orthorhombic Ta3V3N10 (Amm2, orthorhombic) by r²SCAN (remark: doubtful: the cell and its end members may not have kept one structure) -> Ta3N5–V3N5 mixing energy (Cmcm endmembers as reference) 34.45 meV per atom